DFT results

BEEF-vdW run on tricopper silicide (No. 194), compare: mixture finished: energy of formation ΔE_f at the BEEF-vdW level = -0.025 eV per atom, BEEF-vdW ensemble standard deviation of the formation energy = 0.112 eV per atom, spread in the energy relative to the mixture of competing phases = 27 meV per atom, proportion of ensemble members predicting it to be more stable than the competing-phase mixture = 22 % [experimental value: Cu3Si (phase not stated): formation enthalpy -13.6 kJ/mol]
BEEF-vdW run on AlMoZr (No. 38), compare: mixture finished: energy of formation ΔE_f at the BEEF-vdW level = -0.345 eV per atom, BEEF-vdW ensemble standard deviation of the formation energy = 0.020 eV per atom, spread in the energy relative to the mixture of competing phases = 16 meV per atom, proportion of ensemble members predicting it to be more stable than the competing-phase mixture = 16 %
BEEF-vdW run on Ca2Rh2Sb (No. 15), compare: mixture finished: energy of formation ΔE_f at the BEEF-vdW level = -0.696 eV per atom, BEEF-vdW ensemble standard deviation of the formation energy = 0.141 eV per atom, spread in the energy relative to the mixture of competing phases = 12 meV per atom, proportion of ensemble members predicting it to be more stable than the competing-phase mixture = 1 %
BEEF-vdW run on Bi2GeO5 (Cmc21), compare: mixture finished: energy of formation ΔE_f at the BEEF-vdW level = -1.425 eV per atom, BEEF-vdW ensemble standard deviation of the formation energy = 0.173 eV per atom, spread in the energy relative to the mixture of competing phases = 16 meV per atom, proportion of ensemble members predicting it to be more stable than the competing-phase mixture = 26 %
BEEF-vdW run on Pd7Au5 (C2/m), compare: mixture finished: energy of formation ΔE_f at the BEEF-vdW level = -0.053 eV per atom, BEEF-vdW ensemble standard deviation of the formation energy = 0.017 eV per atom, spread in the energy relative to the mixture of competing phases = 1 meV per atom, proportion of ensemble members predicting it to be more stable than the competing-phase mixture = 0.00 %
BEEF-vdW run on Si2V3W3 (No. 155), compare: mixture finished: energy of formation ΔE_f at the BEEF-vdW level = -0.356 eV per atom, BEEF-vdW ensemble standard deviation of the formation energy = 0.119 eV per atom, spread in the energy relative to the mixture of competing phases = 22 meV per atom, proportion of ensemble members predicting it to be more stable than the competing-phase mixture = 34 %